[r2SCAN on r2SCAN+rVV10 geometries] W(110) (clean surface), N atom (bonded to 2 C and Sn; one of 2 alike) of intact adsorbed Sn(NMe2)4, adsorption density 0.88 nm⁻² (remark: at best metastable, as a reacted form is lower): Q_Bader of N (ground state) = -1.29 e, atoms-in-molecules (AIM) charge on N with the core vacancy present and its charge counted = -1.20 e, Bader electrons gained by the adsorbate upon core-hole creation (overestimates the charge transfer) = 0.64
[TASK on r2SCAN+rVV10 geometries] heavily Br-doped γ-InSe (R3m), [Br] = 3.4×10²⁰ cm⁻³ (2% of Se sites), layered bulk crystal, neutral dopants repeated periodically, site touching 3 In in the upper half of its layer along z, lattice constants of the undoped crystal (r2SCAN+rVV10), site symmetry 3m, SOC excluded (remark: the same calculation in HSE06 missed its lab check; another form is close in energy, and other methods may prefer it; the sampled k-points may miss some valleys): electron optical effective mass = 0.384 m_e, bare plasma frequency ωp = 1.10 eV
[r²SCAN] tetragonal BTO in P4mm, titanium-site platinum (Pt_Ti) (remark: the perfect host is probably unstable at 0 K; the spin is unsure): number of unpaired electrons in the +3 charge state = 3, number of unpaired electrons in the +2 charge state = 2, number of unpaired electrons in the +1 charge state = 1, number of unpaired electrons in the 0 charge state = 0.0, number of unpaired electrons in the -1 charge state = 1, number of unpaired electrons in the -2 charge state = 0.0
[DD-PBE0 on HSE06 geometries] h-BN in P63/mmc, C on B's site next to C on N's site, at the measured lattice, charge +1, spin 1/2, about C2v symmetry, nucleus: B with 2 N at 1.43 Å and 1 C at 1.54 Å, 1.54 Å from the atom with the most spin, mean of 2 alike: ¹¹B Fermi contact term A_iso = -18.9 MHz, ¹¹B anisotropic hyperfine constant b (A∥ = a + 2b) = 1.20 MHz, CQ(¹¹B) = 4.02 MHz, atomic spin population (Voronoi partitioning) = 0.013 electrons
[HSE06 on r2SCAN+rVV10 geometries] tetragonal (P42/nmc) HfO2 with Sr on 6.25% of the cation sites and compensating vacancies on 3.12% of the O sites, with the dopants filling adjacent cation planes in turn, normal to the polar phase's c axis, stress-free, Hf30Sr2O62 cell (remark: the same calculation in r2SCAN+rVV10 missed its lab check; the tetragonal cell is distorted, and is tetragonal only on average): energy relative to the polar orthorhombic Pca2_1 phase = 7.2 meV per formula unit
[PBEsol ΔSCF on HSE06 geometries] Si0.75Ge0.25(001)/SiO2 heterostructure with the Si0.75Ge0.25 epitaxially strained to Si, O atom (bonded to 2 Si at 1.65 Å with an angle of 125°; 2.5 Å from the defect's centre; 1.4 Å into the Si0.75Ge0.25 from the interface) at interstitial H (charge 0; spin moment 1 μB; 0.6 Å into the amorphous SiO2 from the interface) in a stack (remark: atoms' shifts narrowly missed their lab check; one small model of the interface; the alloy is an ordered stand-in; the mean of any spin-split line; includes a wider rearrangement of the stack): O 1s CLS vs. the same atom with the defect absent = 0.29 eV
[r²SCAN] amorphous In-Ga oxide (In:Ga = 1:1), O atom (bonded to 2 In and 2 Ga; to 2 In and 1 Ga without the defect; 3.39 Å from the defect) at an O vacancy (charge +2; the missing O was bonded to 1 In and 2 Ga; nearest metals Ga at 1.8 Å, In at 1.9 Å, Ga at 2.9 Å, Ga at 3.2 Å and In at 3.7 Å) (remark: not checked against measurements; a learned potential made the glass; without the cell's charged background, about 0.2 eV higher per unit of positive charge; with the core hole its sign may differ): initial-state oxygen 1s core-electron binding energy minus its mean value in the film without defects = 0.57 eV, initial-state ΔBE(O 1s) vs. the same atom without the defect = 0.57 eV
[HSE06 + one-dimensional multiphonon theory] β-silicon nitride in P6_3/m, aluminum-carbon pair (Al_Si–C_Si), net spin moment: 2 μB for charge +1, 1 μB for charge 0 (remark: the same atoms are lower as another defect; such values missed their lab check badly, and real capture can be far faster): direct multiphonon-emission cross section for valence-band hole capture at room temperature, q = 0 = 2.2e-17 cm², direct multiphonon-emission cross section for valence-band hole capture at 150 K, q = 0 = 7.4e-18 cm², direct multiphonon-emission cross section for valence-band hole capture at 450 K, q = 0 = 4.6e-17 cm², hole capture coefficient Cp at room temperature by direct multiphonon capture, initial charge state 0 = 2.5e-10 cm³/s, thermal activation energy of σp near 300 K, hole capture by the defect in charge state 0 = 0.05 eV
[r2SCAN+rVV10] pristine rutile SnO2(110), ligand transfer O* + CF4 → O-CF3* + F*, which hands F to a top Sn atom (originally bonded to 5 O), 1.29 nm² surface cell (remark: not checked against measurements; sensitive to the slab's thickness): activation energy from the adsorbed state = 1.83 eV, energy of the transition state relative to the isolated reactants = 1.36 eV, backward reaction barrier = 3.42 eV, overall activation barrier (maximum energy increase from any state to a subsequent one) = 1.83 eV
[DD-PBE0 on HSE06 geometries] gallium(III) nitride (GaN), magnesium-fluorine pair (Mg_Ga–F_i), charge -1, spin 1/2, about Cs symmetry, nucleus: Ga with 4 N at 1.95 to 1.96 Å, 2.7 Å from the atom with the most spin: e²qQ/h for ⁶⁹Ga = 4.90 MHz, atomic spin population (Voronoi partitioning) = -0.001 electrons
[r2SCAN with a full core hole] amorphous In-Ga-O with In:Ga = 1:5, O atom (neighbours Ga at 1.88 Å (which has 5 O), Ga at 1.96 Å (5 O), In at 2.19 Å (6 O), In at 2.33 Å (6 O)), sample 4, generated by quenching, no defect introduced, smeared by 1 eV, energy axis anchored to the peak position measured for ZnO (remark: not checked against measurements; a learned potential made the glass): O K-edge XANES peak height (absolute cross section, peak 1 of 3) = 1.60 Mb, O K-edge XAS intensity at the top of peak 2 of 3 (as a cross section) = 0.68 Mb, O K-edge NEXAFS cross section at the 3rd of 3 maxima = 0.73 Mb
[r2SCAN+rVV10] layered hexagonal (held flat) AlN with Li on 16.7% of the cation sites and P on 16.7% of the cation sites, stress-free, one quasi-random Al32Li8P8N48 cell: effective number of nearest neighbors of N = 3.8, average bond length of N = 1.858 angstrom